{"formula": "BiInO3(010) [Pna21]/Ba2BiSbO6(10-14) [R-3] interface, fit 2", "xc": "r2SCAN+rVV10", "ideal work of separation (W_sep) [J/m²]": 1.85, "shortest interfacial contact distance [angstrom]": 2.02, "interfacial dipole energy [eV]": 0.380}